Calculations on the (100) surface plane of CsCdAs [P4/nmm] (13.8 Å thick layer) with r2SCAN+rVV10 yield an electron affinity χ of 2.24 eV.

With LAK, we obtain for the (10-10) surface of NaSrBi [P-62m] (21.6 Å film) an electron affinity χ of 2.68 eV.

Calculations on a two-dimensional crystal of WSTe [P6<sub>3</sub>mc] (thickness 1 layer) with optB88-vdW (remark: doubtful) yield an electron affinity χ of 3.25 eV.

Calculations on a neutral Zr vacancy in a sheet of ZrSnS4 (36-atom cell) with r2SCAN meta-GGA (remark: doubtful) yield an electron affinity χ of 5.09 eV.